WSSe, sheet by DFT (PBE) => ionization potential 5.4 eV